Relaxed structures from a DFT study of the reaction Cu(hfac)(cod)* → Cu(hfac)* + cod* on Al-terminated θ-CuAl2(001) precovered with 1.6 CH3CH(CH2)CH3 per nm²

They can include metastable forms and reference structures, such as a clean host or a free molecule. Learned potentials proposed many of the starting structures, and made any amorphous part.

A slab (Al80C12Cu30H27), relaxed in rev-vdW-DF2 with the first 60 atoms held:
149
Lattice="13.5152 0 0 0 13.5152 0 0 0 27.5" pbc="T T F"
Al 2.275 0.068 6
Al 5.474 0.428 6
Al 13.447 2.275 6
Al 3.131 2.635 6
Al 7.681 2.771 6
Al 10.88 3.131 6
Al 5.338 4.978 6
Al 8.537 5.338 6
Al 13.087 5.474 6
Al 2.771 5.834 6
Al 10.744 7.681 6
Al 0.428 8.041 6
Al 4.978 8.177 6
Al 8.177 8.537 6
Al 2.635 10.384 6
Al 5.834 10.744 6
Al 10.384 10.88 6
Al 0.068 11.24 6
Al 8.041 13.087 6
Al 11.24 13.447 6
Cu 0 0 7.218
Cu 9.461 1.352 7.218
Cu 5.406 2.703 7.218
Cu 1.352 4.055 7.218
Cu 10.812 5.406 7.218
Cu 6.758 6.758 7.218
Cu 2.703 8.109 7.218
Cu 12.164 9.461 7.218
Cu 8.109 10.812 7.218
Cu 4.055 12.164 7.218
Al 3.987 0.924 8.435
Al 7.186 1.284 8.435
Al 11.736 1.419 8.435
Al 1.419 1.779 8.435
Al 9.393 3.627 8.435
Al 12.591 3.987 8.435
Al 3.627 4.122 8.435
Al 6.826 4.482 8.435
Al 1.284 6.33 8.435
Al 4.482 6.69 8.435
Al 9.033 6.826 8.435
Al 12.232 7.186 8.435
Al 6.69 9.033 8.435
Al 9.889 9.393 8.435
Al 0.924 9.529 8.435
Al 4.122 9.889 8.435
Al 12.096 11.736 8.435
Al 1.779 12.096 8.435
Al 6.33 12.232 8.435
Al 9.529 12.591 8.435
Cu 0 0 9.653
Cu 9.461 1.352 9.653
Cu 5.406 2.703 9.653
Cu 1.352 4.055 9.653
Cu 10.812 5.406 9.653
Cu 6.758 6.758 9.653
Cu 2.703 8.109 9.653
Cu 12.164 9.461 9.653
Cu 8.109 10.812 9.653
Cu 4.055 12.164 9.653
Al 5.487 0.401 10.772
Al 13.412 2.264 10.781
Al 3.108 2.562 10.784
Al 10.893 3.106 10.778
Al 5.325 4.975 10.815
Al 8.536 5.301 10.81
Al 13.085 5.477 10.834
Al 2.79 5.82 10.8
Al 10.731 7.69 10.803
Al 0.425 8.035 10.832
Al 4.993 8.243 10.786
Al 8.198 8.538 10.807
Al 2.614 10.41 10.764
Al 10.4 10.946 10.783
Al 0.097 11.251 10.783
Al 8.012 13.082 10.765
Al 2.249 0.001 10.913
Al 7.693 2.75 10.853
Al 5.833 10.818 10.916
Al 11.262 13.507 10.905
Cu 9.466 1.333 12.148
Cu 5.433 2.691 12.123
Cu 1.33 4.053 12.115
Cu 10.822 5.399 12.118
Cu 6.764 6.743 12.122
Cu 2.687 8.101 12.108
Cu 12.186 9.464 12.115
Cu 13.51 0.003 12.159
Cu 8.056 10.82 12.15
Cu 4.037 12.171 12.164
Al 7.094 0.978 12.972
Al 12.495 3.73 12.975
Al 6.58 9.018 13.036
Al 1.024 9.778 12.972
Al 9.538 12.543 13.049
Al 3.97 0.954 13.06
Al 1.457 1.793 13.061
Al 9.422 3.605 13.108
Al 3.624 4.122 13.072
Al 6.927 4.447 13.072
Al 1.236 6.337 13.082
Al 4.456 6.634 13.054
Al 9.07 6.892 13.065
Al 12.267 7.179 13.086
Al 9.896 9.4 13.075
Al 4.08 9.877 13.069
Al 12.051 11.726 13.057
Al 11.658 1.177 13.542
Al 1.83 12.34 13.549
Al 6.202 11.991 13.607
C 11.483 0.946 15.54
H 13.284 10.872 15.515
H 0.134 2.675 15.621
C 5.993 11.55 15.585
C 1.959 12.585 15.552
H 8.33 13.18 15.61
H 10.477 0.519 15.701
H 6.041 0.88 15.722
H 6.441 10.549 15.722
H 4.907 11.411 15.747
H 2.977 12.972 15.738
H 11.168 3.074 15.822
H 12.198 0.18 15.891
H 2.222 10.466 15.927
H 1.268 13.39 15.867
C 11.639 2.23 16.373
C 1.717 11.331 16.409
C 0.227 11.001 16.513
H 8.578 11.667 16.523
C 8.072 12.646 16.545
C 13.113 2.58 16.582
C 5.869 0.346 16.674
C 6.556 12.494 16.664
H 4.781 0.251 16.811
H 13.202 11.816 17.022
H 13.233 3.53 17.125
H 0.054 10.071 17.078
H 0.1 1.788 17.163
H 8.491 13.23 17.379
H 6.259 0.983 17.484
H 9.842 1.927 17.576
H 6.353 12.024 17.648
C 10.916 2.115 17.72
C 2.32 11.489 17.811
H 3.405 11.668 17.76
H 11.329 1.278 18.309
H 11.025 3.035 18.316
H 1.861 12.346 18.33
H 2.152 10.59 18.425
